[PBEsol] hydroxylated monoclinic ZrO₂(001) (bridging OH density 7.5 nm⁻²), band of the O-H stretch of OH bonded to two Zr (3 modes per cell) at the reacting site before the step O-H* + MoO2Cl2 → O-MoO2Cl* + HCl, computational cell 1.1 nm² in area (remark: such values missed their lab check in r2SCAN+rVV10): intensity-weighted centroid of the harmonic frequencies = 3700 1/cm